Compound; Space group; Theory; Remark; Highest Γ-point phonon frequency [1/cm]
YWN3; Ama2, orthorhombic; r2SCAN; without LO-TO splitting; 955